Q: What does PBE0-D3(BJ) give for gaseous InH2(NHtBu)?
A: The In-H bond distance, center to ligand is 1.710 Å, the In-N bond distance, center to ligand is 2.016 Å, the intrinsic atomic orbital partial charge on the central indium is 0.66 e and the Bader charge of the central In atom is 1.23 e.

Q: What does PBE0-D3(BJ) give for gaseous InH2(SH)?
A: The In-H bond distance, center to ligand is 1.712 Å, the In-S bond distance, center to ligand is 2.391 Å, the intrinsic atomic orbital partial charge on the central indium is 0.62 e and the Bader charge of the central In atom is 1.15 e.

Task: estimate the ωB97X-D3(BJ) result for gaseous InH2(NEtMe)⁻ (doublet, anion of: (ethylmethylamido)dihydridoindium).
Answer: In–H distance (center to ligand) 1.785 Å, In–N separation 2.146 Å, hydrogen–indium–hydrogen angle 113 °, smallest H–In–N valence angle 103 ° and largest hydrogen–indium–nitrogen bond angle 110 °

Q: What does PBE0-D3(BJ) give for gaseous InH3(NCMe) (NCMe: acetonitrile)?
A: The In-H bond distance, center to ligand is 1.733 Å, the In-N bond distance, center to ligand is 2.409 Å, the intrinsic atomic orbital partial charge on the central indium is 0.42 e and the Bader charge of the central In atom is 1.15 e.

Q: What does ωB97X-D3(BJ) give for gaseous InH2Ph⁺ (doublet, cation of: dihydrido(phenyl)indium)?
A: The In–H distance (center to ligand) is 1.681 Å, the In–C distance (center to ligand) is 2.345 Å, the C–In–H interatomic angle is 104 ° and the hydrogen–indium–hydrogen angle is 151 °.

Q: What does PBE0-D3(BJ) give for gaseous InH2(iPr)?
A: The In-H bond distance, center to ligand is 1.736 Å, the In-C bond distance, center to ligand is 2.181 Å, the intrinsic atomic orbital partial charge on the central indium is 0.65 e and the Bader charge of the central In atom is 1.12 e.

Task: estimate the ωB97X-D3(BJ) result for gaseous InH(NMe2)⁺ (singlet, cation of: (dimethylamido)hydridoindium).
Answer: In–H distance (center to ligand) 1.641 Å, In–N separation 1.918 Å and H–In–N interatomic angle 180 °

Q: What does ωB97X-D3(BJ) give for gaseous InH2(SMe) (name: dihydrido(methanethiolato)indium)?
A: The In–H distance (center to ligand) is 1.707 Å, the In–S separation is 2.357 Å, the hydrogen–indium–hydrogen angle is 129 °, the smallest H–In–S valence angle is 114 ° and the largest hydrogen–indium–sulfur bond angle is 117 °.

Q: What does ωB97X-D3(BJ) give for gaseous InH2(hmds)⁺ (doublet, cation of: (bis(trimethylsilyl)amido)dihydridoindium)?
A: The In–H distance (center to ligand) is 1.688 Å, the In–N separation is 2.164 Å, the hydrogen–indium–hydrogen angle is 144 ° and the H–In–N interatomic angle is 108 °.

Task: estimate the ωB97X-D3(BJ) result for gaseous InH(OMe)2⁻ (doublet, anion of: hydridodimethoxoindium).
Answer: In–H distance (center to ligand) 1.781 Å, In–O distance (center to ligand) 2.086 Å, smallest H–In–O valence angle 107 °, largest hydrogen–indium–oxygen bond angle 108 ° and oxygen–indium–oxygen angle 103 °

Q: What does ωB97X-D3(BJ) give for gaseous InH3(NHMe2) (name: (dimethylamine)trihydridoindium)?
A: The In–H distance (center to ligand) is 1.738 Å, the In–N separation is 2.345 Å, the smallest hydrogen–indium–hydrogen angle is 118 °, the widest H–In–H angle is 119 °, the smallest H–In–N valence angle is 96 ° and the largest hydrogen–indium–nitrogen bond angle is 98 °.

Task: estimate the PBE0-D3(BJ) result for gaseous [InH2(NEt2)]2.
Answer: In-H bond distance, center to ligand 1.724 Å, In-N bond distance, center to ligand 2.230 Å, intrinsic atomic orbital partial charge on the central indium 0.60 e, Bader charge of the central In atom 1.28 e and distance between the two central atoms 3.254 Å

Q: What does PBE0-D3(BJ) give for gaseous InH2(NHMe)?
A: The In-H bond distance, center to ligand is 1.712 Å, the In-N bond distance, center to ligand is 2.012 Å, the intrinsic atomic orbital partial charge on the central indium is 0.69 e and the Bader charge of the central In atom is 1.23 e.

Task: estimate the ωB97X-D3(BJ) result for gaseous InH2Me (name: dihydrido(methyl)indium).
Answer: In–H distance (center to ligand) 1.726 Å, In–C separation 2.146 Å, smallest C–In–H valence angle 120 °, largest carbon–indium–hydrogen bond angle 121 ° and hydrogen–indium–hydrogen angle 119 °

Task: estimate the ωB97X-D3(BJ) result for gaseous InH(OiPr) (name: hydrido(isopropoxo)indium).
Answer: In–H distance (center to ligand) 1.762 Å, In–O separation 2.001 Å and H–In–O interatomic angle 111 °

Q: What does PBE0-D3(BJ) give for gaseous InH2(NH2)?
A: The In-H bond distance, center to ligand is 1.713 Å, the In-N bond distance, center to ligand is 2.009 Å, the intrinsic atomic orbital partial charge on the central indium is 0.73 e and the Bader charge of the central In atom is 1.26 e.

Task: estimate the PBE0-D3(BJ) result for gaseous InHI2.
Answer: In-H bond distance, center to ligand 1.706 Å, In-I bond distance, center to ligand 2.649 Å, intrinsic atomic orbital partial charge on the central indium 0.55 e and Bader charge of the central In atom 1.14 e

Task: estimate the ωB97X-D3(BJ) result for gaseous InH2I⁻ (doublet, anion of: dihydridoiodoindium).
Answer: In–H distance (center to ligand) 1.775 Å, In–I separation 2.811 Å, hydrogen–indium–hydrogen angle 114 °, smallest H–In–I valence angle 104 ° and largest hydrogen–indium–iodine bond angle 105 °

Task: estimate the ωB97X-D3(BJ) result for gaseous InH2(tBu)⁻ (doublet, anion of: (tert-butyl)dihydridoindium).
Answer: In–H distance (center to ligand) 1.796 Å, In–C distance (center to ligand) 2.245 Å, C–In–H interatomic angle 107 ° and hydrogen–indium–hydrogen angle 111 °

Q: What does ωB97X-D3(BJ) give for gaseous InH2(NEt2)⁺ (doublet, cation of: (diethylamido)dihydridoindium)?
A: The In–H distance (center to ligand) is 1.683 Å, the In–N separation is 2.222 Å, the hydrogen–indium–hydrogen angle is 148 ° and the H–In–N interatomic angle is 106 °.

Q: What does ωB97X-D3(BJ) give for gaseous InH3(py) (name: trihydrido(pyridine)indium)?
A: The In–H distance (center to ligand) is 1.736 Å, the In–N separation is 2.344 Å, the smallest hydrogen–indium–hydrogen angle is 118 °, the widest H–In–H angle is 119 °, the smallest H–In–N valence angle is 95 ° and the largest hydrogen–indium–nitrogen bond angle is 98 °.

Q: What does ωB97X-D3(BJ) give for gaseous InHI2⁺ (doublet, cation of: hydridodiiodoindium)?
A: The In–H separation is 1.665 Å, the In–I distance (center to ligand) is 2.647 Å, the H–In–I interatomic angle is 142 ° and the iodine–indium–iodine angle is 76 °.

Q: What does ωB97X-D3(BJ) give for gaseous InH2⁺ (singlet, cation of: indium dihydride)?
A: The In–H distance (center to ligand) is 1.657 Å and the hydrogen–indium–hydrogen angle is 180 °.

Q: What does ωB97X-D3(BJ) give for gaseous InH2(NMe3)⁻ (singlet, anion of: dihydrido(trimethylamine)indium)?
A: The In–H distance (center to ligand) is 1.902 Å, the In–N separation is 2.687 Å, the hydrogen–indium–hydrogen angle is 95 °, the smallest H–In–N valence angle is 81 ° and the largest hydrogen–indium–nitrogen bond angle is 82 °.